sinoite (Si2N2O), W_i migration, path: the lowest for long-range travel along one line, charge +2 | r²SCAN (remark: a change of spin could lower the barrier; a rival form or path lies close; the supercell may bias an open shell's anisotropy; a doubtful electronic state; it may have changed its form; not checked against measurements) | migration energy at -2% biaxial strain in the (001) plane: 1.268 eV